Computed values

At the DFT-r2SCAN level, Sr2MgIn3Ga4 [P-4m2, #115] shows a formation enthalpy of -0.43 eV per atom.

According to DFT-r2SCAN, TiTcRhSn [F-43m] has a formation enthalpy of -0.63 eV per atom.

According to DFT-r2SCAN, SrCu4AsP2 [P4/mmm, #123] has a formation enthalpy of -0.42 eV per atom.

According to DFT-r2SCAN, Ba3Pd2O7 [I4/mmm] has a formation enthalpy of -1.78 eV per atom.

At the DFT-r2SCAN level, Ni5SiAs [P4/mmm, #123] shows a formation enthalpy of -0.34 eV per atom.

According to DFT-r2SCAN, Sr2MgAg4Al3 [P-4m2, #115] has a formation enthalpy of -0.24 eV per atom.

According to r²SCAN+rVV10, MnC6N2H4Br2 [P21, #4] has a formation enthalpy of -0.17 eV per atom.

At the DFT-r2SCAN level, Ba12Sr3Ca [P4/mmm, #123] shows a formation enthalpy of -0.01 eV per atom.

According to r²SCAN+U, Ba3U4O12 [C2/m, #12] has a formation enthalpy of -3.49 eV per atom.

At the r²SCAN+rVV10 level, Rb2Tl2Te3 [C2/m, #12] shows a formation enthalpy of -0.68 eV per atom.

According to DFT-r2SCAN, La2YAg [P4mm, #99] has a formation enthalpy of -0.15 eV per atom.

At the DFT-r2SCAN level, YPd3AuB [P6/mmm, #191] shows a formation enthalpy of -0.65 eV per atom.

According to DFT-r2SCAN, HfMnSi [P4/nmm, #129] has a formation enthalpy of -0.68 eV per atom.

At the DFT-r2SCAN level, CrFe2Ni2 [P-1, #2] shows a formation enthalpy of 0.06 eV per atom.

According to DFT-r2SCAN, Fr2TeO2F4 [C2/m, #12] has a formation enthalpy of -2.21 eV per atom.

At the DFT-r2SCAN level, TiNb4Ge3 [I4/mcm, #140] shows a formation enthalpy of -0.58 eV per atom.

At the r²SCAN+rVV10 level, AlSO2Cl3 [P-1] shows a formation enthalpy of -1.57 eV per atom.

According to DFT-r2SCAN, ZrRhPdAu [Pmmm, #47] has a formation enthalpy of -0.75 eV per atom.

According to r²SCAN+rVV10, C22H22CuN8O4 [P-1] has a formation enthalpy of -0.13 eV per atom.

At the r²SCAN+rVV10 level, K8AlSb4 [Fd-3m, #227] shows a formation enthalpy of -0.55 eV per atom.

At the DFT-r2SCAN level, NbCoIrGa [F-43m, #216] shows a formation enthalpy of -0.50 eV per atom.

According to DFT-r2SCAN, Y2IrAu3Al4 [P-4m2, #115] has a formation enthalpy of -0.81 eV per atom.

According to DFT-r2SCAN, SrAg3Au9 [C2/m, #12] has a formation enthalpy of -0.21 eV per atom.

At the DFT-r2SCAN level, HfTa4Mn5 [P4/mmm, #123] shows a formation enthalpy of -0.10 eV per atom.

According to DFT-r2SCAN, Ag5AuGa2 [Immm, #71] has a formation enthalpy of -0.01 eV per atom.

At the r²SCAN+U level, Tl2BaNp3O12 [C2/m] shows a formation enthalpy of -2.48 eV per atom.

According to DFT-r2SCAN, SrPd4Bi2 [P42/mnm] has a formation enthalpy of -0.47 eV per atom.

According to DFT-r2SCAN, SrNiOS [P4/nmm, #129] has a formation enthalpy of -1.62 eV per atom.

At the DFT-r2SCAN level, Y3Mg3Pt2Ga [P-62m, #189] shows a formation enthalpy of -0.81 eV per atom.

At the DFT-r2SCAN level, Ti3Au2Al [P4/mmm, #123] shows a formation enthalpy of -0.44 eV per atom.

According to DFT-r2SCAN, Hf5AlPb2 [I4/mcm, #140] has a formation enthalpy of -0.26 eV per atom.

According to DFT-r2SCAN, Y2NiPt4Ga3 [P-4m2, #115] has a formation enthalpy of -0.95 eV per atom.